DFT results

Li<sub>5</sub>YS<sub>4</sub> in C2/m, No. 12; r2SCAN+rVV10; mean sound velocity (Debye average): 4.15 km s⁻¹; highest acoustic velocity v<sub>max</sub> over all propagation directions: 6.66 km s⁻¹; minimum sound velocity over all directions: 3.34 km s⁻¹; characteristic acoustic impedance of the polycrystalline material: 15.4 MRayl; Cahill–Watson–Pohl κ<sub>L</sub>,min at room temperature: 1.00 W m-1 K-1
Mg2Ge3O8 in C2/m; DFT (r2SCAN); mean sound velocity (Debye average): 3.89 km s⁻¹; highest acoustic velocity v<sub>max</sub> over all propagation directions: 8.66 km s⁻¹; minimum sound velocity over all directions: 1.88 km s⁻¹; characteristic acoustic impedance of the polycrystalline material: 34.8 MRayl; Cahill–Watson–Pohl κ<sub>L</sub>,min at room temperature: 1.33 W m-1 K-1